First-principles data

r2SCAN + spin-orbit coupling predicts that Na2PO2N [Cmc21] has a spin-splitting energy ΔE (VB) of 1 meV and a spin-splitting energy ΔE (CB) of 0.00 meV. r2SCAN meta-GGA gives tetragonal Ca2 In1 P3 Pd7 [I-4m2] a mean Ca Bader volume of 12.9 Å^3, a mean Pd Bader volume of 18.6 Å^3, a mean In Bader volume of 15.3 Å^3 and a mean P Bader volume of 17.4 Å^3. r2SCAN meta-GGA predicts that Nd2Fe2Si2C [C2/m] has a mean atoms-in-molecules (AIM) charge on Nd of 1.56 e, a mean atoms-in-molecules (AIM) charge on Fe of -0.07 e, a mean atoms-in-molecules (AIM) charge on Si of -0.78 e and a mean atoms-in-molecules (AIM) charge on C of -1.43 e. r2SCAN meta-GGA gives tetragonal La2 Ni3 Ru1 Si4 [P-4m2] an unsigned quadrupole coupling constant (QCC) of Ru of 8.62 MHz and a max. NQR freq. (Ru) of 2.58 MHz.